Computed values

At the DD-RSH-CAM level, O on Te's site in rhombohedral Bi2Te3 (R-3m) (on the 6c site with 3 Bi + 2 Te neighbours at a mean 3.36 Å) shows a distance from the O atom to its nearest neighbour, Bi (charge 0) of 2.29 Å and a displacement of the O atom from the lattice site (charge 0) of 1.22 Å.